Computed values

tetragonal intermetallic NbGa$_3$ [I4/mmm, no. 139], neutral niobium monovacancy (VNb), in the niobium-rich limit; DFT-r2SCAN; formation energy: 1.77 eV
orthorhombic intermetallic CaPt [Cmcm, no. 63], neutral calcium monovacancy (VCa), in the calcium-rich limit; DFT-r2SCAN; formation energy: 4.53 eV
hexagonal sodium gold telluride NaAuTe [P6$_3$/mmc, no. 194], neutral sodium monovacancy (VNa), in the sodium-rich limit; DFT-r2SCAN; formation energy: 1.78 eV
La2TlN [Cmcm], neutral N vacancy, N-rich; DFT-r2SCAN; formation energy: 3.33 eV
CrB-type ScGa, neutral gallium monovacancy (VGa), in the gallium-rich limit; DFT-r2SCAN; formation energy: 2.34 eV
YTaGe [P4/nmm], neutral Ta vacancy, Ta-rich; DFT-r2SCAN; formation energy: 2.61 eV
zircon-type YAsO$_4$ [I4$_1$/amd, no. 141], neutral oxygen monovacancy (VO), in the oxygen-rich limit; DFT-HSE06; formation energy: 2.94 eV
CaFe2O4-type NaTi$_2$O$_4$, neutral oxygen monovacancy (VO), in the oxygen-rich limit; DFT-r2SCAN; formation energy: 5.77 eV
monoclinic potassium copper zirconium sulfide K$_2$Cu$_2$ZrS$_4$ [C2/m, no. 12], neutral sulfur monovacancy (VS), in the sulfur-rich limit; DFT-r2SCAN; formation energy: 3.23 eV
double perovskite Ba$_2$GdNbO$_6$ [I4/m, no. 87], neutral oxygen monovacancy (VO), in the oxygen-rich limit; DFT-r2SCAN; formation energy: 6.53 eV
orthorhombic intermetallic HfPtZn$_2$ [Cmcm, no. 63], neutral zinc monovacancy (VZn), in the zinc-rich limit; DFT-r2SCAN; formation energy: 1.36 eV
triclinic radium vanadium oxide RaV$_4$O$_{10}$ [P$\bar{1}$, no. 2], neutral vanadium monovacancy ($\mathrm{v_{V}}$), in the vanadium-rich limit; r²SCAN+U; formation energy: 8.40 eV
trigonal scandium hafnium nitride Sc$_2$HfN$_3$ [P$\bar{3}$m1, no. 164], neutral nitrogen monovacancy (VN), in the nitrogen-rich limit; DFT-r2SCAN; formation energy: 4.41 eV
SrSc2S4 [Pnma], neutral S vacancy, S-rich; DFT-r2SCAN; formation energy: 4.30 eV
orthorhombic lutetium titanium tantalum oxide LuTiTaO$_6$ [Pna2$_1$, no. 33], neutral oxygen monovacancy (VO), in the oxygen-rich limit; DFT-r2SCAN; formation energy: 6.30 eV
monoclinic rubidium indium oxide RbInO [C2/m, no. 12], neutral indium monovacancy (VIn), in the indium-rich limit; r²SCAN+rVV10; formation energy: 1.43 eV
RhAsSe [P213], neutral Se vacancy, Se-rich; DFT-r2SCAN; formation energy: 3.60 eV
chalcopyrite ZnGeP2 [I-42d], neutral Zn vacancy, Zn-rich; r²SCAN+rVV10; formation energy: 3.12 eV
orthorhombic barium palladium germanide Ba$_2$Pd$_2$Ge [Fdd2, no. 43], neutral barium monovacancy (VBa), in the barium-rich limit; DFT-r2SCAN; formation energy: 1.56 eV
defect chalcopyrite CdIn2Te4 [I-4], neutral Te vacancy, Te-rich; r²SCAN+rVV10; formation energy: 2.02 eV
Hf3AuN [Pm-3m], neutral N vacancy, N-rich; r²SCAN+rVV10; formation energy: 4.56 eV
Y7Pt2Se2 [Imm2], neutral Y vacancy, Y-rich; DFT-r2SCAN; formation energy: 1.56 eV
Hf3AlN [Cmcm], neutral N vacancy, N-rich; DFT-r2SCAN; formation energy: 4.65 eV
tetragonal Ag$_6$SiO$_4$(SO$_4$) [I4$_1$/amd, no. 141], neutral silver monovacancy (VAg), in the silver-rich limit; DFT-r2SCAN; formation energy: 0.57 eV
tetragonal lanthanum gold antimonide LaAuSb$_2$ [P4/nmm, no. 129], neutral lanthanum monovacancy (VLa), in the lanthanum-rich limit; r²SCAN+rVV10; formation energy: 5.13 eV
monoclinic K$_2$Sb$_4$S$_7$ [C2/c, no. 15], neutral sulfur monovacancy (VS), in the sulfur-rich limit; DFT-r2SCAN; formation energy: 1.45 eV
triclinic titanium tin oxide Ti$_4$SnO$_{10}$ [P$\bar{1}$, no. 2], neutral oxygen monovacancy (VO), in the oxygen-rich limit; DFT-r2SCAN; formation energy: 4.10 eV
cubic ordered Mg$_{0.25}$Hg$_{0.75}$S [P$\bar{4}$3m, no. 215], neutral sulfur monovacancy (VS), in the sulfur-rich limit; r²SCAN+rVV10; formation energy: 1.83 eV
rhombohedral Sb$_4$Te$_2$Se [R$\bar{3}$m, no. 166], neutral selenium monovacancy (VSe), in the selenium-rich limit; r²SCAN+rVV10; formation energy: 1.98 eV
tetragonal intermetallic MgZrPt$_6$ [P4/mmm, no. 123], neutral magnesium monovacancy (VMg), in the magnesium-rich limit; DFT-r2SCAN; formation energy: 3.48 eV
rhombohedral Hf$_5$CN$_4$ [R$\bar{3}$m, no. 166], neutral nitrogen monovacancy (VN), in the nitrogen-rich limit; DFT-r2SCAN; formation energy: 3.34 eV
K2TiO3 [Pnma], neutral O vacancy, O-rich; r²SCAN+rVV10; formation energy: 5.88 eV